DFT results

Task: estimate the r2SCAN meta-GGA result for a 2D sheet of lead oxide PbO (uniaxially strained by +0.5% along a shortest lattice vector).
Answer: E_vac − E_CBM 1.85 eV

Task: estimate the HSE06@PBE result for a sheet of GaSe (+1% uniaxial strain along a shortest lattice vector).
Answer: E_vac − E_CBM 3.77 eV

Task: estimate the DFT-LDA result for a 2D sheet of GeSb₂Te₄.
Answer: E_vac − E_CBM 4.32 eV

Q: What does r2SCAN meta-GGA give for a 2D sheet of ZrSSe?
A: The E_vac − E_CBM is 5.27 eV.

Q: What does HSEsol give for a sheet of ZrS2?
A: The E_vac − E_CBM is 5.12 eV.

Task: estimate the LAK result for a 2D sheet of ordered Cd₀.₅Zn₀.₅F₂ (uniaxially strained by +2.4% along a shortest lattice vector).
Answer: E_vac − E_CBM 4.48 eV

Q: What does HSE06@PBE give for a 2D sheet of ordered SnS₁.₂₅Se₀.₇₅ (biaxial strain ε_∥ = +1.2%) (remark: doubtful)?
A: The E_vac − E_CBM is 4.96 eV.

Q: What does GGA-PBEsol give for a sheet of SnSSe (remark: doubtful)?
A: The E_vac − E_CBM is 5.76 eV.

Task: estimate the GGA-PBEsol result for a 2D sheet of gallium sulfide GaS.
Answer: E_vac − E_CBM 3.80 eV

Q: What does GGA-PBEsol give for a sheet of AlN?
A: The E_vac − E_CBM is 2.06 eV.

Task: estimate the HSE06 hybrid DFT result for a 2D sheet of hafnium sulfide HfS₂.
Answer: E_vac − E_CBM 4.86 eV

Task: estimate the r2SCAN+rVV10 result for a 2D sheet of zirconium titanium sulfide ZrTi₂S₆.
Answer: E_vac − E_CBM 5.70 eV

Task: estimate the RPBE result for a sheet of CdZn3O4 (remark: doubtful).
Answer: E_vac − E_CBM 3.69 eV

Task: estimate the GGA-PBE result for a 2D sheet of tin platinum sulfide SnPtS₄ (in the SnPtSe₄ lattice).
Answer: E_vac − E_CBM 4.88 eV

Task: estimate the vdW-DF2 result for a sheet of CdI2 (+4% biaxial strain in its plane).
Answer: E_vac − E_CBM 4.74 eV

Task: estimate the PBEsol+U result for a 2D sheet of ordered W₀.₅Mo₀.₅O₃ (remark: doubtful).
Answer: E_vac − E_CBM 7.47 eV